According to AM05, C-site Al (AlC) in rhombohedral BaCN$_{2}$ (sublattice concentration 1/12) has a total spin magnetic moment of the cell of 0.999 μB and a maximum local spin moment of 0.183 μB.

According to r2SCAN, neutral He in an interstitial position (He$_{i}$) in Cs$_{2}$PtP$_{2}$ (cesium platinum phosphide) (space group Cmcm) (30-atom host supercell, chemical potentials taken from the elemental phases) has a defect formation enthalpy ΔH$_{f}$ of 0.37 eV.

According to HSE06, a (100)-oriented surface of FrLiHgSe$_{2}$ (francium lithium mercury selenide) (space group I$\bar{4}$m2) (thickness t = 6.6 Å) has a computed band gap E$_{g}$ of 1.76 eV.

At the PBEsol level, the neutral Ta vacancy (VTa) in Fr$_{2}$TlTaO$_{4}$ (francium thallium tantalum oxide) (space group Imm2) (32-atom host supercell, chemical potentials taken from the elemental phases) shows a defect formation enthalpy ΔH$_{f}$ of 15.85 eV.

At the PBEsol level, the neutral Mo vacancy (VMo) in TaNbMoP$_{3}$ (tantalum niobium molybdenum phosphide) (space group Cm) (36-atom host supercell, chemical potentials taken from the elemental phases) shows a defect formation enthalpy ΔH$_{f}$ of 3.37 eV.

At the r2SCAN level, Ge substituting for Ga (site 1 of 2) in In5Ga2As7 (space group R3m) (25% Ge) (remark: doubtful) shows a total spin magnetic moment of the cell of 0.112 μB and a maximum local spin moment of 0.026 μB.

At the PBEsol level, TiV$_{5}$Pt$_{2}$ intermetallic (space group P$\bar{4}$m2) shows an atomic volume of 13.7 Å³/atom.

According to r2SCAN+D3(BJ), neutral Ru on the W site (RuW) in WRu$_{5}$Si$_{4}$ (tungsten ruthenium silicide) (space group P4/mmm) (40-atom host supercell, chemical potentials taken from the elemental phases) has a defect formation enthalpy ΔH$_{f}$ of 0.00 eV.

According to LDA, a slab cut parallel to the (010) plane of TiSi (titanium silicide) (approximately 8 Å thick, with Hf on the outermost Ti sites) has a D(E) averaged from about 0.2 eV below to about 0.2 eV above E$_{F}$ of 0.722 states/eV per atom.

At the SG4 level, Sn-site Pb (PbSn) (next to 3 S and 3 Se) in Nb1 S8 Se2 Sn4 (space group P$\bar{3}$m1) (sublattice concentration 1/16) (remark: doubtful: it includes the strain energy of another functional's geometry) shows an energy of substitution of 1.44 eV.

At the HSEsol level, a (100)-oriented surface of ScPt$_{2}$Zn intermetallic (space group I$\bar{4}$m2) (thickness t = 7.6 Å) (remark: doubtful: it includes the strain energy of another functional's geometry) shows an E$_{surf}$ of 1.99 J/m^2.

At the r2SCAN level, neutral Ca on the Ti site (CaTi) in CaTi$_{2}$Ir$_{2}$ intermetallic (space group I4/mmm) (25-atom host supercell) shows a D(E) averaged from about 0.4 eV below to about 0.4 eV above E$_{F}$ of 0.661 states/eV per atom.

According to r2SCAN, the (110) surface of Ti3Co5Al2 (space group P4/mmm) (4.1 Å film) (remark: doubtful) has a D(E) averaged from about 0.2 eV below to about 0.2 eV above E$_{F}$ of 0.832 states/eV per atom, an electron spin polarization in an energy window around E$_{F}$ of -21.66 % and a maximum local spin moment of 1.221 μB.

At the r2SCAN level, CaS$_{2}$ (calcium sulfide) (space group Immm) shows an atomic volume of 23.5 Å³/atom.

According to PBEsol+DMFT, a (100)-oriented surface of IrNi intermetallic (space group I4$_{1}$/amd) (thickness t = 3.6 Å) has a computed band gap E$_{g}$ of 0.00 eV.

At the PBEsol level, MgLaCu$_{2}$Al intermetallic (space group I$\bar{4}$m2) (remark: without LO-TO splitting) shows a maximum zone-center phonon frequency (no LO-TO splitting) of 297 cm⁻¹.

At the r2SCAN+SOC level, a (10$\bar{1}$0)-oriented surface of Ti$_{3}$Ir$_{2}$Ge$_{3}$ (titanium iridium germanide) (space group P$\bar{6}$2m) (thickness t = 12.2 Å) shows a computed band gap E$_{g}$ of 0.00 eV.

At the HSEsol+SOC level, a (110)-oriented surface of Au1 La2 O1 P2 (space group C2/m) (thickness t = 8.0 Å) (remark: doubtful: it includes the strain energy of another functional's geometry) shows an E$_{surf}$ of 1.20 J/m^2.

At the rVV10 level, Re-site Bi (BiRe) in Nb$_{2}$WReSe$_{8}$ (niobium tungsten rhenium selenide) (space group Pmm2) (sublattice concentration 1/4) (remark: doubtful) shows a total spin magnetic moment of the cell of 0.000 μB.

According to SevenNet-l3i5 (machine-learned potential), the neutral Pd vacancy (VPd) (site 3 of 3) in Ca$_{2}$Pd$_{3}$AuSi$_{4}$ (calcium palladium gold silicide) (space group P$\bar{4}$m2) (40-atom host supercell, chemical potentials taken from the elemental phases) has a defect formation enthalpy ΔH$_{f}$ of 1.71 eV.

According to r2SCAN0, the neutral Se vacancy (VSe) (site 1 of 5) in S5 Se5 Sn3 Zr2 (space group P3m1) (45-atom host supercell) has a computed maximum bandgap in the neighbourhood of the Fermi energy of 1.668 eV and a computed HOMO-LUMO gap of 1.668 eV.

According to HSE06, a (110)-oriented surface of Ag$_{2}$PdSnF$_{8}$ (silver palladium tin fluoride) (space group P$\bar{1}$) (thickness t = 11.2 Å) has a computed smallest valence-to-conduction band gap at the same k-point of 2.897 eV.

At the r2SCAN level, a (11$\bar{2}$0)-oriented surface of Ba$_{2}$AuCuAs$_{2}$ (barium gold copper arsenide) (space group P$\bar{6}$m2) (thickness t = 8.8 Å) shows a mean nearest-neighbour (NN) spacing of 2.689 Å, a film thickness measured between the outermost atomic centers of 7.133 Å and a min. internuclear distance of 2.352 Å.

According to r2SCAN+D3(BJ)+SOC, a (001)-oriented surface of W$_{4}$AlSe$_{8}$ (tungsten aluminum selenide) (space group F$\bar{4}$3m) (thickness t = 5.1 Å) has a D(E) averaged from about 0.2 eV below to about 0.2 eV above E$_{F}$ of 0.401 states/eV per atom.

At the HSEsol level, a (100)-oriented surface of ScPd$_{2}$Cu intermetallic (space group I4/mmm) (thickness t = 4.0 Å) (remark: doubtful: it includes the strain energy of another functional's geometry) shows an E$_{surf}$ of 1.80 J/m^2.

At the vdW-DF-cx level, a (010)-oriented surface of Al2 As4 In3 Sb1 (space group Imm2) (thickness t = 8.5 Å) shows a CBM depth below vacuum of 4.07 eV.

At the PBEsol level, a (100)-oriented surface of Co$_{3}$Cu$_{4}$ intermetallic (space group I4mm) (thickness t = 6.2 Å) shows a net magnetization of 0.73 Bohr magnetons per atom.

At the PBEsol level, a neutral C vacancy (site 2 of 4) in Ta6WC7 (space group P-1) (42-atom cell, from the pure elements) (remark: doubtful: it relaxed to a cell whose proportions differ from the given one's by over 8%) shows a defect formation enthalpy ΔH$_{f}$ of 0.57 eV.

At the r2SCAN level, a (100)-oriented surface of Mn$_{3}$Zn$_{2}$Ga$_{2}$ intermetallic (space group C2/m) (thickness t = 4.5 Å) shows a D(E) averaged from about 0.2 eV below to about 0.2 eV above E$_{F}$ of 0.722 states/eV per atom and a maximum local spin moment of 3.590 μB.

At the MACE-MPA-0 (machine-learned potential) level, neutral La on the Ba site (LaBa) in Ba$_{2}$LaZrO$_{6}$ (barium lanthanum zirconium oxide) (space group C2/m) (30-atom host supercell, chemical potentials taken from the elemental phases) shows a defect formation enthalpy ΔH$_{f}$ of -4.32 eV.

At the r2SCAN level, Fe-site Ru (RuFe) in SrFe$_{2}$In$_{3}$ intermetallic (space group Cmcm) (sublattice concentration 1/8) (remark: not the ground state) shows a lattice parameter a of 11.09 Å, a unit-cell edge length b of 9.036 Å, a c of 5.467 Å, an average distance from the impurity site to the 8 nearest atoms of 2.750 Å and a volume change per atom of 0.070 %.

At the PBEsol+D3 level, SnTe$_{3}$ (tin telluride) (space group P4/nmm) shows a D(E) averaged from about 0.2 eV below to about 0.2 eV above E$_{F}$ of 0.458 states/eV per atom.